[DFT-HSE06] In3Al2As2Sb3 [Cm], -1% biaxial strain in the (001) plane: unit-cell parameter a = 14.40 Å, lattice constant b = 4.341 Å, cell parameter along the c axis = 10.78 Å, theoretical density = 5.141 g cm⁻³, average nearest-neighbor distance = 2.596 Å, d_min(As–first shell) = 2.468 Å
[r²SCAN+D3(BJ)] Ta2MoS5Se [Cm]: unit-cell parameter a = 5.717 Å, lattice constant b = 9.878 Å, cell parameter along the c axis = 6.417 Å, theoretical density = 6.687 g cm⁻³, average nearest-neighbor distance = 2.442 Å, lattice angle β of the conventional cell = 107.2 deg
[DFT-r2SCAN] La3BiSe2 [P-3m1], at a pressure of 1 GPa: unit-cell parameter a = 4.435 Å, cell parameter along the c axis = 10.78 Å, theoretical density = 7.084 g cm⁻³, average nearest-neighbor distance = 3.102 Å, d_min(Bi–first shell) = 3.240 Å, maximum distance from Bi to its first-shell neighbors = 3.240 Å
[DFT-r2SCAN] ZrCo2Sb2 [P-3m1], at a pressure of 3 GPa: unit-cell parameter a = 4.295 Å, cell parameter along the c axis = 5.575 Å, theoretical density = 8.440 g cm⁻³, average nearest-neighbor distance = 2.572 Å, d_min(Sb–first shell) = 2.520 Å, maximum distance from Sb to its first-shell neighbors = 2.621 Å